Calculated properties

Q: What does vdW-DF2 give for GeRb$_{4}$S$_{4}$ in P$\bar{4}$3m?
A: The electron effective mass is 0.40 m0.

Q: What does PBEsol give for AlGaN$_{2}$ in Pmc2$_{1}$ (-1% uniaxial strain along [010])?
A: The electron effective mass is 0.25 m0.